Relaxed structures from a DFT study of interstitial Cu at the Al core of the perfect 60° dislocation in AlAs (F-43m)

They can include metastable forms and reference structures, such as a clean host or a free molecule. Learned potentials proposed many of the starting structures, and made any amorphous part.

The defect in the dipole's cell (Al288As288Cu, net moment 1 μB), relaxed in r2SCAN:
577
Lattice="18.933 -19.7561 -0.9002 22.6942 19.7561 0.4501 0 0 16.0645" pbc="T T T"
As 24.788 -0.421 -0.272
Cu 28.112 -4.396 0.046
As 22.994 -3.715 -0.02
Al 18.324 -2.872 -0.029
Al 25.275 -2.84 -0.021
As 20.871 -6.997 0.146
Al 23.173 -6.175 0.119
As 16.087 -3.748 0.067
As 30.388 -3.382 0.122
As 20.668 -16.872 0.212
Al 23.04 -16.041 0.207
As 23.203 -13.569 0.23
Al 25.563 -12.783 0.24
As 25.612 -10.281 0.212
Al 20.933 -9.46 0.212
Al 27.965 -9.51 0.243
As 27.958 -6.929 0.179
Al 16.263 -6.191 0.219
Al 30.35 -5.99 0.232
Al 16.143 -16.051 0.269
As 16.29 -13.597 0.33
Al 18.591 -12.751 0.264
As 18.63 -10.292 0.265
Al 14.067 -9.489 0.391
As 14.007 -7.062 0.398
Al 11.623 -3.011 0.427
Al 33.108 -2.731 0.439
As 11.118 -0.63 0.354
As 11.781 -10.301 0.519
Al 9.46 -6.377 0.628
As 33.741 -0.37 0.648
As 40.491 -0.435 0.611
Al 36.082 0.429 0.618
As 7.139 -7.059 0.739
As 9.45 -3.993 0.756
As 36.537 2.857 0.786
Al 5.167 -2.841 0.891
Al 34.483 7.043 0.907
Al 32.154 3.965 0.972
As 32.165 6.364 1.014
As 5.748 -0.426 1.085
Al 8.187 0.337 1.082
Al 1.23 0.447 1.055
As 8.855 2.757 1.132
Al 29.842 10.285 1.119
As 29.871 3.239 1.156
Al 11.357 3.457 1.245
As 11.332 6.009 1.226
Al 27.575 7.097 1.21
As 13.676 9.455 1.237
As 27.536 9.518 1.221
Al 30.331 0.86 1.252
As 25.326 6.185 1.311
Al 13.664 6.93 1.295
As 20.683 9.447 1.332
Al 16.027 10.272 1.306
Al 22.992 10.29 1.306
As 23.048 12.75 1.333
As 16.095 12.759 1.306
Al 18.457 13.568 1.349
Al 25.354 13.613 1.294
As 16.248 2.844 1.424
Al 25.471 3.736 1.364
As 18.412 6.153 1.368
Al 20.723 6.984 1.363
As 18.666 16.033 1.408
As 25.538 16.067 1.374
Al 21.044 16.888 1.416
As 14.413 -0.527 1.521
As 23.22 2.864 1.468
Al 18.558 3.686 1.456
Al 16.655 0.392 1.627
As 21.35 -0.435 1.717
As 28.264 -0.333 1.722
Al 23.61 0.428 1.707
As 19.51 -3.715 2.003
As 26.609 -3.654 2.023
Al 21.783 -2.871 1.962
As 24.383 -6.983 2.141
Al 19.696 -6.17 2.149
Al 14.913 -2.914 2.056
Al 28.98 -2.685 2.083
Al 19.553 -16.036 2.229
Al 22.05 -12.746 2.24
As 22.102 -10.276 2.222
Al 24.429 -9.463 2.218
As 17.418 -7.016 2.227
Al 26.701 -6.152 2.19
As 17.223 -16.901 2.267
As 19.723 -13.576 2.266
As 29.128 -10.325 2.277
Al 17.485 -9.466 2.278
As 31.483 -6.884 2.274
Al 15.182 -12.75 2.351
As 15.2 -10.309 2.384
Al 12.861 -6.267 2.423
Al 33.876 -6.145 2.409
As 12.737 -3.848 2.417
Al 10.628 -9.536 2.549
As 34.064 -3.668 2.488
Al 36.502 -2.862 2.527
As 10.602 -7.133 2.612
Al 39.423 0.422 2.636
Al 32.543 0.682 2.552
As 37.057 -0.443 2.652
Al 6.052 -6.214 2.77
Al 8.447 -3.105 2.802
Al 35.487 3.768 2.805
As 6.134 -3.78 2.876
As 33.2 3.031 2.923
As 35.583 6.199 2.891
Al 31.021 7.109 3.049
As 9.016 -0.732 3.105
As 2.305 -0.409 3.058
Al 4.683 0.441 3.09
As 5.244 2.873 3.114
Al 7.677 3.624 3.137
As 30.994 9.518 3.107
Al 28.761 3.933 3.188
As 7.787 6.12 3.155
As 28.722 6.343 3.211
Al 10.161 6.893 3.218
Al 12.515 10.334 3.225
Al 26.41 10.326 3.243
As 12.663 2.731 3.284
As 14.884 6.13 3.324
Al 24.177 7.008 3.323
As 17.196 9.444 3.323
As 24.127 9.46 3.308
Al 19.528 10.269 3.34
As 26.44 12.762 3.289
Al 13.13 0.264 3.43
As 26.597 2.919 3.395
Al 14.989 3.642 3.394
As 21.89 6.162 3.376
Al 17.217 6.966 3.364
As 19.597 12.736 3.355
Al 21.928 13.58 3.351
As 22.138 16.039 3.415
Al 24.476 16.917 3.397
As 19.768 2.861 3.487
Al 22.05 3.706 3.462
As 17.879 -0.44 3.68
As 24.844 -0.412 3.746
Al 20.146 0.415 3.687
Al 27.083 0.519 3.681
As 23.023 -3.704 3.992
Al 18.323 -2.872 3.989
Al 25.316 -2.833 4.032
Al 23.183 -6.169 4.14
As 16.086 -3.749 4.084
As 30.351 -3.419 4.147
As 20.668 -16.872 4.229
Al 23.04 -16.04 4.224
As 23.203 -13.569 4.247
As 25.618 -10.282 4.23
Al 20.935 -9.457 4.23
As 20.878 -6.992 4.163
As 27.973 -6.92 4.195
Al 16.261 -6.192 4.235
Al 30.307 -5.978 4.249
Al 16.123 -16.057 4.282
As 16.283 -13.6 4.346
Al 18.587 -12.752 4.28
Al 25.562 -12.778 4.257
As 18.631 -10.292 4.281
Al 27.957 -9.444 4.266
Al 14.065 -9.493 4.407
As 14.006 -7.065 4.414
Al 11.624 -3.011 4.444
As 11.119 -0.63 4.371
As 11.779 -10.309 4.535
Al 32.891 -2.725 4.452
Al 9.46 -6.377 4.645
As 40.497 -0.44 4.63
As 33.479 -0.31 4.612
Al 35.914 0.443 4.626
As 7.14 -7.058 4.756
As 9.451 -3.993 4.773
As 36.506 2.854 4.794
Al 5.168 -2.842 4.908
Al 34.483 7.034 4.92
Al 32.183 3.932 4.966
As 32.167 6.336 5.028
As 5.749 -0.427 5.101
Al 8.187 0.337 5.098
Al 1.232 0.447 5.072
As 8.855 2.757 5.148
Al 29.843 10.285 5.137
As 29.915 3.139 5.152
As 11.331 6.01 5.244
Al 27.573 7.104 5.228
As 27.536 9.523 5.241
Al 11.357 3.458 5.261
As 25.324 6.192 5.333
Al 13.662 6.934 5.31
As 20.684 9.447 5.349
As 13.673 9.458 5.253
Al 16.024 10.273 5.323
Al 22.992 10.289 5.324
As 16.093 12.76 5.324
Al 25.355 13.611 5.314
As 16.249 2.844 5.44
Al 25.457 3.746 5.398
As 18.412 6.153 5.385
Al 20.723 6.984 5.381
As 23.049 12.748 5.351
Al 18.456 13.566 5.365
As 18.671 16.028 5.43
As 25.539 16.065 5.392
Al 21.046 16.884 5.434
As 14.413 -0.527 5.538
As 23.214 2.862 5.486
Al 18.559 3.686 5.473
Al 16.655 0.392 5.644
As 21.36 -0.436 5.728
As 28.264 -0.359 5.746
Al 23.624 0.426 5.715
As 19.517 -3.714 6.016
As 26.627 -3.651 6.047
Al 21.794 -2.873 5.976
Al 14.913 -2.915 6.073
Al 28.972 -2.746 6.096
Al 30.238 0.94 6.058
Al 19.545 -16.037 6.241
As 22.104 -10.274 6.238
Al 24.432 -9.457 6.229
As 17.42 -7.014 6.243
As 24.399 -6.977 6.157
Al 19.699 -6.169 6.164
Al 26.723 -6.134 6.18
As 17.211 -16.903 6.277
As 19.721 -13.576 6.281
Al 22.049 -12.744 6.255
As 29.124 -10.322 6.285
Al 17.486 -9.464 6.294
As 31.481 -6.882 6.28
Al 15.185 -12.746 6.368
As 15.202 -10.307 6.401
Al 12.86 -6.268 6.439
Al 33.866 -6.126 6.417
As 12.738 -3.85 6.433
As 34.034 -3.644 6.455
Al 36.474 -2.86 6.529
Al 10.629 -9.539 6.565
As 10.602 -7.136 6.628
As 37.007 -0.433 6.619
Al 39.392 0.423 6.627
Al 32.653 0.692 6.746
Al 6.052 -6.217 6.787
Al 8.447 -3.107 6.818
Al 35.51 3.778 6.829
As 6.135 -3.782 6.892
As 35.587 6.206 6.911
As 33.219 3.06 6.957
As 9.016 -0.734 7.121
As 2.307 -0.408 7.073
Al 4.684 0.442 7.106
As 5.245 2.874 7.13
Al 31.031 7.101 7.062
As 30.996 9.51 7.121
Al 7.677 3.627 7.153
Al 28.781 3.926 7.179
As 7.787 6.122 7.17
As 28.732 6.331 7.216
Al 10.16 6.902 7.233
Al 12.508 10.339 7.241
As 12.662 2.731 7.3
As 14.883 6.131 7.339
Al 24.176 7.011 7.345
As 17.194 9.444 7.338
As 24.126 9.461 7.327
Al 26.412 10.319 7.267
As 26.441 12.757 7.309
Al 13.129 0.264 7.446
As 26.612 2.912 7.407
Al 14.988 3.642 7.41
As 21.891 6.16 7.394
Al 17.215 6.966 7.38
Al 19.526 10.269 7.356
As 19.596 12.735 7.371
Al 21.927 13.579 7.367
As 22.139 16.037 7.432
Al 24.475 16.919 7.412
As 19.768 2.86 7.504
Al 22.049 3.704 7.482
As 17.884 -0.44 7.695
Al 20.153 0.414 7.699
Al 27.05 0.499 7.711
As 24.822 -0.428 7.765
As 23.022 -3.705 8.012
Al 18.328 -2.872 8.002
Al 25.327 -2.857 8.012
Al 23.186 -6.169 8.15
As 16.089 -3.748 8.1
As 20.662 -16.872 8.241
Al 23.037 -16.039 8.238
As 25.619 -10.28 8.244
Al 20.935 -9.457 8.244
As 20.88 -6.993 8.178
As 27.973 -6.917 8.205
As 30.363 -3.42 8.168
Al 16.13 -16.055 8.302
As 23.202 -13.568 8.261
Al 18.588 -12.751 8.297
Al 25.562 -12.776 8.271
As 18.631 -10.292 8.297
Al 27.961 -9.441 8.275
Al 16.262 -6.192 8.251
Al 30.311 -5.984 8.262
As 16.286 -13.599 8.363
Al 14.065 -9.493 8.424
As 14.006 -7.065 8.431
As 11.118 -0.632 8.387
Al 11.622 -3.013 8.46
Al 32.916 -2.755 8.464
As 11.778 -10.309 8.552
As 40.478 -0.435 8.626
Al 9.459 -6.381 8.661
As 33.605 -0.368 8.702
Al 35.987 0.431 8.659
As 7.14 -7.066 8.772
As 9.45 -3.996 8.789
As 36.518 2.853 8.819
Al 5.169 -2.841 8.923
Al 34.483 7.034 8.941
Al 32.182 3.936 9.003
As 5.752 -0.427 9.116
Al 8.19 0.338 9.114
Al 1.221 0.448 9.079
As 32.166 6.339 9.051
As 8.856 2.758 9.163
As 29.913 3.131 9.166
Al 29.845 10.276 9.153
Al 11.357 3.46 9.277
As 11.331 6.011 9.258
As 25.329 6.186 9.349
Al 13.662 6.935 9.325
Al 27.588 7.071 9.252
As 13.672 9.458 9.267
As 27.542 9.497 9.258
Al 16.021 10.279 9.335
Al 22.989 10.289 9.341
As 16.088 12.767 9.33
Al 25.352 13.615 9.327
Al 25.471 3.741 9.417
As 18.41 6.152 9.4
Al 20.72 6.984 9.396
As 20.681 9.446 9.364
As 23.048 12.748 9.366
Al 18.451 13.571 9.377
As 18.659 16.036 9.431
As 25.54 16.068 9.406
Al 21.037 16.886 9.444
As 16.247 2.844 9.455
As 23.223 2.864 9.503
Al 18.557 3.686 9.488
As 14.412 -0.528 9.552
As 21.36 -0.436 9.746
Al 16.654 0.391 9.657
Al 23.622 0.429 9.733
As 28.27 -0.364 9.761
As 19.516 -3.714 10.033
Al 21.792 -2.873 9.988
Al 30.274 0.908 10.015
As 26.629 -3.655 10.06
Al 14.912 -2.916 10.087
Al 28.974 -2.75 10.109
Al 24.432 -9.458 10.241
As 24.399 -6.978 10.171
Al 19.698 -6.17 10.177
Al 26.724 -6.137 10.189
As 17.219 -16.902 10.297
Al 19.55 -16.036 10.258
As 19.723 -13.575 10.297
Al 22.051 -12.744 10.27
As 22.104 -10.274 10.254
As 29.124 -10.324 10.298
Al 17.486 -9.465 10.31
As 17.419 -7.015 10.258
As 31.482 -6.888 10.296
Al 15.185 -12.747 10.386
As 15.201 -10.308 10.417
Al 33.868 -6.139 10.435
As 12.737 -3.851 10.449
Al 12.859 -6.27 10.455
As 34.043 -3.662 10.478
Al 36.482 -2.865 10.545
Al 10.627 -9.542 10.583
As 10.601 -7.139 10.644
Al 39.42 0.421 10.65
As 37.052 -0.446 10.653
Al 6.052 -6.215 10.8
Al 8.447 -3.106 10.834
Al 32.67 0.683 10.752
Al 35.508 3.776 10.849
As 6.134 -3.781 10.908
As 35.586 6.204 10.93
As 33.218 3.054 10.985
As 9.016 -0.733 11.138
As 2.305 -0.407 11.079
Al 4.683 0.442 11.117
As 5.244 2.874 11.143
Al 31.029 7.093 11.089
As 30.994 9.504 11.141
Al 7.676 3.626 11.167
As 7.787 6.121 11.184
As 28.744 6.286 11.243
Al 10.159 6.901 11.247
As 12.662 2.731 11.316
Al 28.808 3.865 11.254
As 17.193 9.445 11.35
As 24.125 9.459 11.341
Al 12.509 10.335 11.256
Al 26.408 10.325 11.269
As 26.439 12.762 11.318
As 26.615 2.901 11.431
Al 14.988 3.642 11.426
As 14.883 6.131 11.354
As 21.888 6.161 11.408
Al 17.215 6.967 11.395
Al 24.175 7.007 11.359
Al 19.525 10.27 11.37
As 19.594 12.737 11.382
Al 21.926 13.581 11.381
As 22.138 16.04 11.44
Al 24.475 16.919 11.425
Al 13.13 0.264 11.461
As 19.767 2.861 11.518
Al 22.049 3.705 11.496
As 17.877 -0.441 11.709
Al 20.144 0.415 11.712
Al 27.075 0.493 11.74
As 24.833 -0.416 11.784
As 23.017 -3.709 12.032
Al 18.322 -2.873 12.017
Al 25.306 -2.843 11.983
As 16.085 -3.75 12.115
As 20.877 -6.994 12.193
As 27.975 -6.923 12.218
Al 23.182 -6.174 12.159
As 30.365 -3.43 12.18
As 20.67 -16.872 12.257
Al 16.132 -16.056 12.319
Al 23.041 -16.04 12.253
As 23.204 -13.569 12.277
Al 18.589 -12.752 12.313
Al 25.563 -12.779 12.285
As 18.631 -10.293 12.313
As 25.618 -10.283 12.258
Al 20.935 -9.458 12.259
Al 27.958 -9.446 12.285
Al 16.26 -6.194 12.266
Al 30.312 -5.987 12.273
As 16.287 -13.6 12.379
Al 14.062 -9.496 12.44
As 14.004 -7.067 12.446
As 11.119 -0.631 12.403
Al 11.624 -3.011 12.475
Al 32.917 -2.755 12.473
As 11.775 -10.316 12.569
As 40.509 -0.44 12.642
Al 9.46 -6.378 12.677
As 33.616 -0.378 12.707
Al 36.002 0.427 12.673
As 7.139 -7.059 12.786
As 9.451 -3.993 12.804
As 36.518 2.851 12.838
Al 5.166 -2.841 12.939
Al 32.161 3.909 13.036
Al 34.476 7.025 12.961
As 5.745 -0.426 13.131
Al 8.184 0.338 13.129
Al 1.24 0.447 13.095
As 32.161 6.318 13.074
As 8.854 2.757 13.179
As 29.928 3.035 13.245
Al 27.573 7.098 13.241
Al 29.841 10.285 13.165
Al 11.356 3.458 13.293
As 11.331 6.009 13.273
Al 13.662 6.932 13.342
As 13.674 9.456 13.283
As 27.535 9.519 13.258
As 16.094 12.756 13.347
Al 25.353 13.614 13.342
Al 25.47 3.731 13.441
As 18.41 6.154 13.415
As 25.326 6.181 13.36
Al 20.721 6.985 13.412
As 20.682 9.448 13.379
Al 16.024 10.271 13.351
Al 22.99 10.291 13.355
As 23.047 12.751 13.381
Al 18.456 13.564 13.394
As 18.673 16.028 13.443
As 25.537 16.068 13.421
As 16.248 2.845 13.471
As 23.217 2.864 13.516
Al 18.558 3.687 13.503
Al 21.049 16.885 13.458
As 14.413 -0.527 13.569
Al 16.654 0.392 13.674
Al 23.605 0.427 13.746
As 21.346 -0.437 13.756
As 28.272 -0.373 13.787
As 19.508 -3.716 14.047
Al 21.781 -2.871 14.006
As 26.598 -3.676 14.094
Al 14.913 -2.915 14.104
Al 28.973 -2.728 14.096
As 24.379 -6.989 14.189
Al 19.696 -6.171 14.194
Al 26.697 -6.168 14.182
As 17.228 -16.901 14.311
Al 19.556 -16.036 14.273
As 19.724 -13.576 14.313
Al 22.051 -12.747 14.286
As 22.101 -10.278 14.27
As 29.13 -10.326 14.307
Al 17.485 -9.466 14.326
Al 24.427 -9.467 14.253
As 17.417 -7.016 14.274
As 31.485 -6.888 14.307
Al 15.184 -12.75 14.401
As 15.2 -10.309 14.433
Al 12.861 -6.267 14.471
Al 33.878 -6.153 14.452
As 12.738 -3.848 14.465
As 34.069 -3.677 14.47
Al 30.208 0.901 14.459
Al 10.628 -9.535 14.597
Al 36.51 -2.865 14.556
As 10.603 -7.132 14.659
As 37.093 -0.45 14.653
Al 39.446 0.421 14.658
Al 6.051 -6.215 14.817
Al 8.447 -3.106 14.85
Al 32.718 0.648 14.768
As 6.133 -3.78 14.923
Al 35.503 3.768 14.87
As 35.586 6.198 14.947
As 33.213 3.04 15.014
As 2.303 -0.407 15.105
Al 4.682 0.442 15.138
Al 31.018 7.111 15.093
As 9.015 -0.732 15.153
As 5.244 2.874 15.161
Al 7.677 3.625 15.184
Al 28.781 3.959 15.207
As 7.787 6.12 15.201
As 28.714 6.362 15.237
As 30.995 9.52 15.152
As 12.662 2.731 15.332
Al 10.161 6.892 15.264
Al 12.516 10.332 15.275
Al 26.411 10.321 15.287
As 26.44 12.759 15.335
As 26.626 2.887 15.437
Al 14.989 3.642 15.442
As 14.884 6.13 15.371
As 21.891 6.161 15.424
Al 17.217 6.966 15.412
Al 24.178 7.009 15.371
As 17.195 9.444 15.369
As 24.126 9.461 15.355
Al 19.527 10.269 15.388
As 19.595 12.737 15.402
Al 21.927 13.581 15.399
Al 24.474 16.92 15.444
Al 13.13 0.264 15.478
As 19.766 2.862 15.534
Al 22.048 3.704 15.512
As 22.136 16.041 15.462
As 17.88 -0.44 15.727
Al 20.148 0.416 15.732
Al 27.037 0.45 15.743
